First-principles data

According to PBEsol on HSE06 geometries, a silicon–silicon defect pair (Si_C–Si_C) in 4H-silicon carbide [P63mc, hexagonal] (4H polytype, charge +1, spin 1/2, on the hexagonal site of C and the hexagonal site of C, about Cs symmetry, nucleus: Si with 4 C at 1.85 to 1.90 Å, 3.72 Å from the atom with the most spin, mean of 2 alike) (remark: the isotropic part lacks core polarization) has an isotropic ²⁹Si hyperfine coupling a of -5.88 MHz and an axial ²⁹Si hyperfine coupling b (A∥ = a + 2b) of -0.98 MHz.